DFT results

orthorhombic Mn4Si3 (space group Cmcm) / r2SCAN / cell volume per atom: 11 Å3/atom
Rh2RuTe6 (space group Pbca) / r²SCAN+rVV10 / cell volume per atom: 22 Å3/atom
PdTiO4 (space group P2/c) / r²SCANh / cell volume per atom: 10 Å3/atom
monoclinic YSi2N3 (space group P21/c) / r2SCAN / cell volume per atom: 13 Å3/atom
tetragonal SrAg2F4 (space group I4/mmm) / r²SCAN+rVV10 / cell volume per atom: 14 Å3/atom
BaMoAgP3 (space group Pm) / r2SCAN / cell volume per atom: 22 Å3/atom
orthorhombic YAl4N5 (space group Cmc21) / r2SCAN / cell volume per atom: 12 Å3/atom
monoclinic BaCoInO4 (space group P21) / r²SCAN+U / cell volume per atom: 14 Å3/atom
InGaS (space group P3m1) / r²SCAN+rVV10 / cell volume per atom: 25 Å3/atom
triclinic Ba5TbTe3 (space group P-1) / r2SCAN / cell volume per atom: 48 Å3/atom
tetragonal Ru3S (space group P4/nmm) / r²SCAN+rVV10 / cell volume per atom: 16 Å3/atom
monoclinic K9ZrTi8Te18 (space group C2) / r2SCAN / cell volume per atom: 31 Å3/atom